Computed values

Formula & Case & Theory & Remark & Binding energy Eb of the zirconium 3d5/2 level with respect to the vacuum level of the surface without adsorbates (calibrated to one measured line) [eV] \\
\hline
hydroxylated monoclinic ZrO2(-111), with 4.5 bridging OH per nm² & surface Zr atom (bonded to 6 O, and to N of the adsorbate; 1.3 Å below the adsorbate-free surface's top heavy atom) beside the adsorbed product of the step O-H* + O-Zr(NMe2)3* → (O)2Zr(NMe2)2* + HNMe2 (earlier: Zr(NMe2)4 binds at O-H and loses NMe2 as HNMe2), coverage 0.75 per nm² & HSE06 ΔSCF on r2SCAN+rVV10 geometries & its lab check passed, but had no case like this; its calibration, in a metal, may not carry over; the product may have lower forms; less sure for a transition metal in a compound & 186.00 \\